Simulation summary

r2SCAN predicts that MgTi2O4 (R3m, no. 160) has a volume per atom of 10.9 Å3/atom.